compound	space group	case	theory	remark	result
OH-terminated a-MoO3 (4.1 OH/nm²) as a model for molybdenum native oxide	-	inhibitor layer of pyridine (bound by pyridine → C5H4N* + H*), supercell area of 1.46 nm²	r2SCAN+rVV10	this method missed its lab check on layers' densities and losses; its electronic state is in doubt; not fully relaxed; one more molecule would fit; one patch of a glass that a learned potential made; sensitive to the site; some protons have moved; this layer may not form	differential adsorption reaction energy per molecule, 1.4 → 2 molecules/nm² (negative = exothermic) -0.87 eV; differential adsorption reaction energy per molecule, 2 → 2.7 molecules/nm² (negative = exothermic) -0.34 eV
diamond cubic Si	Fd-3m	Zn on Si's site, charge -2, atom: Si with 1 Zn at 2.34 Å and 3 Si at 2.34 Å, 2.3 Å from the defect	HSE06 ΔSCF on r2SCAN geometries	such values missed their lab check; one k-point can split like atoms by about 0.3 eV; the frozen core may make Si's shifts 10 to 20% too large	Si 2p XPS chemical shift relative to the defect-free host -1.32 eV
W (110), bare	-	reaction C6H18NSi2* + H2O → SiMe3(NHSiMe3) + OH* at a full inhibitor layer of hexamethyldisilazane (bound by SiMe3(NHSiMe3) → Si2C6H18N* + ½ H2; 2.0 per nm²), supercell area of 1.48 nm²	RPBE//r2SCAN+rVV10	r2SCAN+rVV10 missed its lab check on layers' densities and losses; a higher saddle may lie on the way; includes a rearrangement of the surface; some of the layer's molecules broke further as it was packed	E_a from the adsorbed state 0.14 eV
gaseous RhCl2⁻	-	triplet, anion of: rhodium dichloride	ωB97X-D3(BJ)	-	Hirshfeld charge q(Rh) -0.02 e; Hirshfeld (stockholder) charge of each Cl atom -0.49 e; net Hirshfeld spin population at the Rh site 1.81; Hirshfeld spin population per Cl atom 0.10
HCN adsorbed on Si-terminated HfSi(210) (axes b < c < a)	-	-	rev-vdW-DF2	this method missed its lab check	chemisorption or physisorption energy (negative if bound) -1.78 eV; formation energy relative to CH4(g), NH3(g) and H2(g) 1.43 eV
low-density amorphous InGaZnO4 (4.75 g/cm³)	-	Ga atom (with a share of the trapped electrons; neighbours O at 1.85, 1.88 and 2.02 Å; nearest metal In at 2.88 Å; 1.4 Å from the defect) at an O vacancy (charge 0; the missing O was bonded to 2 In and 1 Ga; nearest metals Ga at 1.4 Å, In at 1.7 Å, In at 2.3 Å, Ga at 3.3 Å and Zn at 3.8 Å)	HSE06 on r2SCAN geometries	such values missed their lab check; a learned potential made the glass	nuclear quadrupole coupling constant C_Q of ⁷¹Ga 26.2 MHz; quadrupole asymmetry parameter η 0.35
the reaction Al(EtCp)I* → AlI* + (EtCp)* on Al/Ni-terminated NiAl(110)	-	-	RPBE//rev-vdW-DF2	-	activation barrier relative to the adsorbed reactant 0.72 eV
O3 adsorbed on bare Co(0001)	-	coverage 1.19 per nm², intact	vdW-DF2	the same calculation in r2SCAN+rVV10 missed its lab check; at best metastable, as a reacted form is lower in r2SCAN+rVV10	E_slab+ads − E_slab − E_ads,free -2.70 eV
a shorted capacitor of tetragonal (P4mm) PbTiO3 (001) between Pt(001) electrodes	-	9 cation planes thick, ending in PbO, fcc Pt strained to fit the film, abrupt single-domain model	TASK on r2SCAN+rVV10 geometries	the same calculation in HSE06 missed its lab check; the film is so thin that its interfaces distort its middle	electron SBH at the interface on the tail side of the polarization vector 1.54 eV; electron Schottky barrier height with polarization pointing toward the interface 1.19 eV; φ_Bp at the interface where P points from the electrode into the film 0.99 eV; Schottky barrier for holes Φ_Bp (P toward the contact) 1.33 eV
AlBrCl* → AlBr* + Cl* on Al/Sc-terminated Al3Sc(111)	-	-	harmonic transition-state theory on RPBE//rev-vdW-DF2	-	log10(k_1/s⁻¹), forward step, T = 200 °C 10.9; log10(k_1/s⁻¹), forward step, T = 300 °C 11.2; log10(k_1/s⁻¹), forward step, T = 400 °C 11.4; base-10 logarithm of the per-site reverse rate constant in s⁻¹ at 300 °C and unit coverages 10.5
silica (SiO2)	P3_121, No. 152	trigonal α-quartz lattice, stretched along [10-10], other strains unconstrained	DFT-PBEsol	not checked against measurements; another distortion may set in much earlier; the crystal gives way abruptly	critical engineering strain ε_c at peak tensile stress 41.9 %
α-Al2O3	R-3c	Hf on Al's site, net spin 0 μB at charge +1 and 1 μB at charge 0	HISS	-	ΔQ (+1/0) 1.09 amu^½ Å; ΔR_max between charge states +1 and 0 0.08 angstrom
gallium nitride (GaN)	-	Rh-for-Ga substitution, total magnetic moment 2 μB for q = 0 and 3 μB for q = -1	DD-r2SCAN	such barriers missed their lab check, and real ones can be far lower	classical electron capture barrier at charge 0 from the configuration coordinate diagram 0.29 eV; E_b (Marcus), electron capture, q = 0 0.31 eV; ΔE_b for h⁺ capture (Marcus), initial charge state -1 0.84 eV
bixbyite indium oxide	Ia-3, No. 206	Cu interstitial, in the q = +1 charge state	DFT-HSE06	-	copper–oxygen distance for the 3 closest oxygen neighbors 2.19 angstrom; spring constant along the Cu–O axis for each of the 3 nearest O atoms 1.4 eV/Å²; Cu–O distance (4th to 6th nearest O atoms) 2.42 angstrom; bond-stretching force constant k between Cu and its 4th through 6th closest O atoms -0.1 eV/Å²; d_NN(Cu–In) 2.47 angstrom; Cu–In stretching force constant for the nearest In atom 6.1 eV/Å²
pristine (101) face of TiO2 in the anatase structure	-	ordered monolayer of the sulfonic acid C8H18O3S (R-SO3H → RSO3* + H*, R = octyl, H* on a surface anion), 3.45 molecules/nm², 2 per cell	rev-vdW-DF2	this kind of calculation missed its lab check	monolayer height, measured from the uncoated surface's highest atom to the molecules' highest atom with H omitted 8.9 angstrom
nitrogen transfer to the surface (HCN* → CH* + N*) on tetragonal MoSi2(112) with Si termination and an initial Si adatom density of 16.9 nm⁻²	-	A = 1.24 nm²	RPBE//rev-vdW-DF2	the layer has a lower arrangement that the search missed; the barrier may be too high, as the path starts above the reactants' lowest state; the surface itself rearranges; counts from the reactant's rearranged layer; the top may be too high, as its layer is in a higher form than the reactant's	E_a,app (from the gas-phase reactant) 0.05 eV; ΔE_a,app (covered − clean), with gas-phase reference states -0.12 eV
clean GaAs(110)	-	reaction Zn(CH3)2(g) → ZnCH3* + CH3* (dissociative adsorption; ZnCH3 goes to the As atom and CH3 to the Ga atom) at two bonded surface atoms (bare Ga and bare As), 1.35 nm² cell	ωB97M-V//r2SCAN+rVV10	r2SCAN+rVV10 missed its lab check on barriers; a barrierless path may exist; a lower path may exist	activation barrier from the adsorbed state 0.02 eV; ΔE‡ measured from the infinitely separated reactants -0.48 eV; barrier for the reverse reaction 0.94 eV; E_a,overall (largest energy increase from any state to a later one) 0.02 eV
ordered Hf0.5Zr0.5O2	Pc, No. 7	Ti-for-Hf substitution, polar orthorhombic phase, Hf and Zr in alternate (001) planes, charge +2, spin 1, about C1 symmetry, nucleus: O with 1 Ti at 1.90 Å, 1 Zr at 2.25 Å and 1 Hf at 2.53 Å, 2.75 Å from the atom with the most spin	r2SCAN on HSE06 geometries	a lower, rearranged state exists	eQV_zz/h at the ¹⁷O nucleus -6.51 MHz; Voronoi atomic spin population ρ 0.458 electrons
hydroxylated (-111) surface of monoclinic ZrO2, with 4.5 bridging OH groups per nm²	-	reaction O-H* + Zr(NMe2)4 → O-Zr(NMe2)3* + HNMe2 (Zr(NMe2)4 = tetrakis(dimethylamido)zirconium) at a full inhibitor layer of (dimethylamino)trimethylsilane (bound by SiMe3(NMe2) + H* → SiC3H9* + C2H7N; 3.0 per nm²), less one molecule per cell,, 10 Pa gas pressure, 1.33 nm² cell	transition-state theory on r2SCAN+rVV10	not checked against measurements; a higher saddle may lie on the way; an unconfirmed saddle; with estimated vibrations	log10 of the net turnover frequency in s⁻¹ at 150 °C, neglecting competing reactions 1.0; log10 of the net turnover frequency in s⁻¹ at 250 °C, neglecting competing reactions -0.3; log10 of the net turnover frequency in s⁻¹ at 350 °C, neglecting competing reactions -1.3
amorphous Ga-Zn oxide (Ga:Zn = 5:1)	-	Ga atom (bonded to 5 O; 3.58 Å from the defect) at an O vacancy holding one H (charge -1; as H on metal; the missing O was bonded to 3 Ga; nearest metals Ga at 1.6 Å, Ga at 1.8 Å, Ga at 2.1 Å, Ga at 3.4 Å and Ga at 3.4 Å)	DFT-r2SCAN	such values missed their lab check; a learned potential made the glass; metals trap two of the electrons, and in HSE06 such forms are almost never as stable as charge +1	nuclear quadrupole coupling constant C_Q of ⁷¹Ga -13.6 MHz; quadrupole asymmetry parameter η 0.75
decomposition of adsorbed CH3C to adsorbed CH3 and adsorbed atomic carbon on Si-terminated Mo3Si(110)	-	-	harmonic transition-state theory on r2SCAN+rVV10//rev-vdW-DF2	the same calculation in rev-vdW-DF2 missed its lab check on barriers	log10(k_1/s⁻¹), forward step, T = 200 °C -6.9; log10(k_1/s⁻¹), forward step, T = 300 °C -3.5; log10(k_1/s⁻¹), forward step, T = 400 °C -1.0; base-10 logarithm of the per-site reverse rate constant in s⁻¹ at 300 °C and unit coverages 2.1
amorphous In-Zn mixed oxide with a molar In-to-Zn ratio of 2:1	-	O atom (bonded to 3 In and 1 Zn at 2.03 to 2.30 Å), quenched, defect-free, sample ID 1	r2SCAN with semicore states	such values missed their lab check; a learned potential made the glass; the sign means little, as η is near 1	¹⁷O quadrupolar coupling constant C_Q 3.43 MHz
gaseous (tert-butylimido)tris(diethylamido)niobium (Nb(NtBu)(NEt2)3)	-	C atom (bonded to 2 H, N and C; one of 6 alike), isolated molecule	r2SCAN ΔSCF on r2SCAN+rVV10 geometries	its lab check passed, but lacked some of these elements	carbon 1s ionisation energy referred to the vacuum level and calibrated against one measured line 290.74 eV; C 1s binding energy shift relative to C bonded to 4 H in gas-phase CH4 -0.10 eV; C 1s binding-energy shift excluding final-state relaxation, relative to C coordinated to 4 H in gaseous CH4 1.12 eV; screening term in ΔE_B(C 1s) relative to C bound to 4 H in CH4(g) -1.22 eV
*SiCl4 → *SiCl3 + *Cl on Mo5Si3(110) (Si-terminated)	-	-	harmonic transition-state theory on RPBE//rev-vdW-DF2	-	base-10 logarithm of the per-site reverse rate constant in s⁻¹ at 300 °C and unit coverages -2.2; log10 of the probability of reaction per surface impingement from the gas at 300 °C -13.3
boron arsenide (BAs)	F-43m, No. 216	shear plane (111), shear direction [-1-12], remaining stresses zero	DFT-r2SCAN	on a k-mesh that may miss the band edges	calculated E_g at 0% strain in shear 1.37 eV; calculated E_g at 1.4% strain in shear 1.26 eV; calculated E_g at 3.5% strain in shear 1.09 eV; calculated E_g at 7% strain in shear 0.80 eV; calculated E_g at 10.5% strain in shear 0.50 eV; calculated E_g at 14% strain in shear 0.18 eV
reaction CO* → C* + O* on Si-terminated CoSi2(111) precovered with 16.1 Si per nm²	-	A = 1.12 nm²	optB88-vdW//rev-vdW-DF2	the same calculation in rev-vdW-DF2 missed its lab check on clean surfaces' barriers	activation barrier relative to the adsorbed reactant 1.62 eV; E_a,app (from the gas-phase reactant) 1.42 eV; ΔE_a,app (covered − clean), with gas-phase reference states 0.79 eV
gas-phase dissociative electron attachment e⁻ + TaCl3(NMe2) → TaCl3⁻ + NMe2	-	-	PBE0-D3(BJ)//ωB97X-D3(BJ)	not checked against measurements; a ground state's spin is unsure	reaction threshold energy from thermochemistry at 0 K 2.38 eV
unimolecular gas-phase decomposition of La(SH)2 to La(SH) + SH	-	-	PBE0-D3(BJ)//ωB97X-D3(BJ)	not checked against measurements	BDE at 0 K 3.79 eV
gaseous Ta2Br10 in the saturated vapor over solid Ta2Br10	-	crystal of discrete molecules packed in C2/m, 3 f.u. in the primitive cell	r2SCAN+rVV10//rev-vdW-DF2	the same calculation in rev-vdW-DF2 missed its lab check on differences between like compounds; melting and decomposition are ignored	gas-phase mole fraction at the 1 Torr saturation temperature 2.1e-05
tetragonal P42/nmc HfO2 co-doped with Gd on 3.12% of cation sites and F on 1.56% of anion sites	-	fully relaxed Hf31GdO63F supercell, one special quasi-random structure	r2SCAN+rVV10	-	cell volume normalised by the number of cation sites 33.23 Å³
CH3C(N)NCHO* + O* → CH3C(N)NCO* + OH* step on the (111) surface of Cu	-	-	r2SCAN+rVV10//rev-vdW-DF2	the same calculation in rev-vdW-DF2 missed its lab check	activation barrier with respect to the separately adsorbed reactants 1.44 eV
the aqueous cleavage of the Ge-O bond of Ge(OH)3-OSi(OH)3 (a cluster model of SiGe's oxide) by H3PO4	-	3 further explicit waters, etchant at 1 mol/L, associative path	r2SCAN-D4/SMD//B3LYP-D4	this method missed its lab check	largest free energy barrier at 25 °C measured from the reactants or any preceding minimum 40.0 kJ/mol; log10 of the Eyring rate constant per bond (s⁻¹) at 25 °C and 1 M etchant 5.8